Calculations on an O-on-S substitution (O_S) in 3R-molybdenum disulfide (on the 3a site with 3 Mo neighbours at a mean 2.40 Å) with DD-RSH-CAM yield a r_min(O–Mo), charge state q = 0 of 2.05 Å and an O off-site displacement, q = 0 of 0.52 Å.